Calculated properties

formula	symmetry	case	theory	electron effective mass [m_e]
K2ZrTiO6	P2/m	2 + 2 superlattice	rMS-RPBEl	1.64